| Compound | Symmetry | System | Theory | Remark | Result |
|---|---|---|---|---|---|
| Sc2Sr3O5Se | P4/mmm | - | r2SCAN+D3(BJ)-ATM | - | lowest optical phonon at the zone centre (negative if imaginary) 33.52 cm⁻¹; mean electronic relative permittivity 4.365; long-wavelength refractive index (mean over directions) 2.089; birefringence (extraordinary less ordinary index) -0.006 |
| ordered Ba0.5Ca0.5 | P-3m1 | - | r2SCAN-L | - | density of states within about 0.2 eV of the Fermi level 1.581 states/eV per atom |
| ordered Ga0.25Al0.75N | Pm | - | PBEsol | - | lattice constant a 5.043 Å; lattice constant b 3.130 Å; lattice constant c 5.417 Å; density 4.014 g/cm³; mean distance to the nearest neighbour 1.897 Å; β of the conventional cell 90.03 ° |
| Mn3Si | Fm-3m | - | PBEsol | doubtful; without LO-TO splitting | top optical phonon 366 cm-1 |
| Ru3ZrB | Pm-3m | - | SevenNet-0 (machine-learned potential) | - | longitudinal speed of sound in a polycrystal 5.971 km/s; transverse speed of sound in a polycrystal 2.820 km/s; elastic Debye temperature 390.6 K |
| PbSrP | P4/nmm | at 4.5 GPa | HSE06 | without LO-TO splitting | top optical phonon 353 cm-1 |
| Ga2Al3P5 | R3m | - | r2SCAN | - | static permittivity 10.2 |
| MoSSe | Cm | (100) in-plane biaxial strain of +1.5% | r2SCAN+D3(BJ) | - | energy relative to the unstrained cell 6.655 meV/atom; mean in-plane stress, positive in tension 3.630 GPa |